TaNSe (R-3m) (at 300 K) was studied in r2SCAN+rVV10, where its frequency below which heat is carried (50%) equals 72 cm-1 and its frequency below which heat is carried (90%) equals 152 cm-1. Mg6SeS5 (C2/m) (at 300 K) was studied in DFT-r2SCAN, where its frequency below which heat is carried (50%) equals 68 cm-1 and its frequency below which heat is carried (90%) equals 211 cm-1.